DFT results

r2SCAN gives NaTa3BS4 in Pm a density of 7.09 g/cm³, an energy above competing phases of 30 meV/atom and a states at Fermi level of 0.25 per eV per atom.
r2SCAN+rVV10 gives Nd1 Sb2 Tl1 in Cmcm, orthorhombic (spin-unpolarized) a volume of 31.6 Å³/atom.
optB86b-vdW gives InIBr2 in C2/m a density of 4.19 g/cm³ and an energy above competing phases of 78 meV/atom.
r2SCAN gives Li2TcCl6 in P-31m a largest atomic moment of 2.02 μB, a magnetisation of 0.00 T and a lead of parallel spins over the best other order of -18 meV per magnetic atom.
PBE gives Se9 Sn1 in C2, monoclinic an energy of formation of -0.04 eV/atom.
PBE predicts that Al4 Li1 Pt1 Rh1 in P4/mmm, tetragonal has a volume of 15.4 Å³/atom.
r2SCAN predicts that Hf₂AlC MAX phase has a volume of 16.5 Å³/atom.
r2SCAN predicts that O6 Pb1 Sr1 U1 in P2₁, monoclinic (spin-unpolarized) has a density of 7.18 g/cm³ and a cohesive energy of 5.54 eV/atom.
an optimally tuned hybrid (PBE-based, with a spin-orbit correction) predicts that Cs1 Cu1 La2 S4 in Cmcm, orthorhombic has a theoretical excess of the least direct gap over the band gap, by the optimally tuned hybrid of 0.05 eV.
r2SCAN predicts that Bi3 Rh4 Sb1 in Pm, monoclinic has a net moment of 0.00 μB/atom.
r2SCAN predicts that As2 Pt1 Rb2 in Cmcm, orthorhombic has an energy of formation of -0.62 eV/atom.
HSE06 gives TcP2O7 in C2/c a theoretical band gap of 3.59 eV.
r2SCAN predicts that TiFeAs in Pnma has an energy of formation of -0.67 eV/atom.
r2SCAN predicts that O6 Pa2 Sr1 in Pnma, orthorhombic has a density of 7.33 g/cm³, an energy above competing phases of 89 meV/atom and a cohesive energy of 7.26 eV/atom.
PBE predicts that Ba2 Bi1 Nb1 O6 in R3, rhombohedral has an energy of formation of -2.46 eV/atom.
r2SCAN gives Ir2MnAl in R-3m a largest atomic moment of 3.74 μB, a magnetisation of 0.00 T, a size of the spin polarisation at Fermi level of 0.0 % and a lead of parallel spins over the best other order of -71 meV per magnetic atom.